Simulation summary

Ta5Si (space group Cmmm) / r2SCAN / density of states within about 0.2 eV of the Fermi energy 0.620 states/eV per atom / isotropically averaged Drude plasma energy 3.757 eV / direction-averaged ρλ 15.61 10⁻¹⁶ Ω m²